| Crystal | Space group | Theory | Remark | ΔE_mix vs. I4/mmm Sr₂NiH₄ and I4/mmm Ba₂NiH₄ [meV/atom] |
|---|---|---|---|---|
| ordered Ba₀.₅Sr₁.₅NiH₄ | Amm2 | DFT (LDA) | doubtful: it includes the strain energy of another functional's geometry | 7.080 |